Crystal  Symmetry  Case  Functional  Result
intermetallic Mg$_3$Hf$_2$(11$\bar{2}$0)  #166  7.9 Å thick film  HSE  work function 3.38 eV
BiGaGeS  #156  -  HSE06+D3  mean atomic volume 27.3 Å3/atom